Calculated properties

crystal; symmetry; method; wavenumber of the lowest-lying optical phonon at the Brillouin zone centre (negative if imaginary) [cm-1]
tetragonal Mn5CoPd3Pt; P4mm, No. 99; MACE-MPA-0 (machine-learned potential); 58.06
Ta2Mo5; R-3m; DFT-PBEsol; 146.3
Hf4B3C; Pm-3m; PET-OMAD-S (machine-learned potential); 126.1
K4Na2AsBi; P-6m2; DFT-r2SCAN; 41.70
cubic FeCo2Zn; Fm-3m, No. 225; SevenNet-0 (machine-learned potential); 162.7
Mn6PtAl; Pm-3; MACE-MPA-0 (machine-learned potential); 104.0
rhombohedral Eu4MgIn3; R-3m, No. 166; PET-OMat-S (machine-learned potential); 44.55
orthorhombic ScAgAlSn; Pmmm, No. 47; DFT-HSE06; 64.68